DFT results

rev-vdW-DF2 predicts that the band of the antisymmetric Pt-O stretch of O bonded to three Pt (8 modes per cell) on Pt(111), with a quarter layer of O in fcc hollows (2×2) (computational cell 1.1 nm² in area) has an average length of the bonds undergoing the stretching vibration of 2.036 Å.